DFT results

When tetragonal CrPd5P (space group P4/mmm) is calculated with MACE-MPA-0 (machine-learned potential), the shear modulus (Hill average) is 53.33 GPa, the Young's modulus (Hill average) is 142.2 GPa, the elastic constant C11 is 199.3 GPa, the elastic constant C12 is 128.1 GPa, the elastic constant C13 is 103.0 GPa and the elastic constant C33 is 211.9 GPa. When tetragonal Sr3TiSnO7 (space group I4mm) is calculated with rigid-ion Morse (force field), the shear modulus (Hill average) is 67.75 GPa, the Young's modulus (Hill average) is 172.9 GPa, the elastic constant C11 is 225.6 GPa, the elastic constant C12 is 76.02 GPa, the elastic constant C13 is 83.27 GPa and the elastic constant C33 is 220.9 GPa. When ZnTa2O6 (space group P42/mnm) is calculated with MACE-MPA-0 (machine-learned potential), the shear modulus (Hill average) is 83.46 GPa, the Young's modulus (Hill average) is 217.1 GPa, the elastic constant C11 is 234.6 GPa, the elastic constant C12 is 142.1 GPa, the elastic constant C13 is 133.9 GPa and the elastic constant C33 is 375.1 GPa. We ran PBEsol+D3(BJ)+U on orthorhombic ordered Cd0.5Zn0.5Se0.5Te0.5 (space group Pmm2) and found that its shear modulus (Hill average) is 18.90 GPa, its Young's modulus (Hill average) is 50.99 GPa, its Poisson's ratio (Hill average) is 0.349, its longitudinal speed of sound in a polycrystal is 3.688 km/s and its transverse speed of sound in a polycrystal is 1.776 km/s. When trigonal Cd6S5Se (space group P31m) is calculated with Stillinger-Weber (force field), the shear modulus (Hill average) is 39.73 GPa, the Young's modulus (Hill average) is 97.56 GPa, the elastic constant C11 is 114.8 GPa, the elastic constant C12 is 34.44 GPa, the elastic constant C13 is 30.03 GPa and the elastic constant C33 is 119.2 GPa. When CoCu8 (space group I4/mmm) is calculated with SevenNet-0 (machine-learned potential), the shear modulus (Hill average) is 36.66 GPa, the Young's modulus (Hill average) is 101.2 GPa, the elastic constant C11 is 198.8 GPa, the elastic constant C12 is 101.4 GPa, the elastic constant C13 is 124.9 GPa and the elastic constant C33 is 169.7 GPa. When CrVO4-type gallium phosphate (space group Cmcm) (lattice fixed to that of AlPO4) is calculated with SevenNet-l3i5+D3(BJ) (machine-learned potential), the shear modulus (Hill average) is 86.98 GPa, the Young's modulus (Hill average) is 220.7 GPa, the Poisson's ratio (Hill average) is 0.269, the longitudinal speed of sound in a polycrystal is 7.655 km/s, the transverse speed of sound in a polycrystal is 4.306 km/s and the elastic Debye temperature is 668.5 K. We ran PET-MAD-S 1.6 (machine-learned potential) on Y3CuAg2Mg3 (space group P-62m) and found that its shear modulus (Hill average) is 17.36 GPa, its Young's modulus (Hill average) is 47.11 GPa, its elastic constant C11 is 77.49 GPa, its elastic constant C12 is 37.70 GPa, its elastic constant C13 is 52.13 GPa and its elastic constant C33 is 57.02 GPa. When rhombohedral Li3TaS3Te (space group R3m) is calculated with MACE-MPA-0 (machine-learned potential), the shear modulus (Hill average) is 7.65 GPa, the Young's modulus (Hill average) is 19.38 GPa, the elastic constant C11 is 26.53 GPa, the elastic constant C12 is 9.15 GPa, the elastic constant C13 is 9.30 GPa and the elastic constant C33 is 17.79 GPa. We ran DFT-PBEsol on rhombohedral LuCr2AlO6 (space group R3) and found that its shear modulus (Hill average) is 96.41 GPa, its Young's modulus (Hill average) is 250.9 GPa, its elastic constant C11 is 351.4 GPa, its elastic constant C12 is 172.9 GPa, its elastic constant C13 is 145.3 GPa and its elastic constant C33 is 283.8 GPa. We ran MACE-MPA-0 (machine-learned potential) on rhombohedral BaAg2Si (space group R3m) and found that its shear modulus (Hill average) is 12.45 GPa, its Young's modulus (Hill average) is 33.92 GPa, its elastic constant C11 is 74.94 GPa, its elastic constant C12 is 38.31 GPa, its elastic constant C13 is 22.72 GPa and its elastic constant C33 is 59.20 GPa. We ran PET-OMat-S (machine-learned potential) on A15 Zr3Sn and found that its shear modulus (Hill average) is 35.68 GPa, its Young's modulus (Hill average) is 95.13 GPa, its elastic constant C11 is 160.4 GPa, its elastic constant C12 is 62.33 GPa, its elastic constant C44 is 28.78 GPa and its Poisson's ratio (Hill average) is 0.333.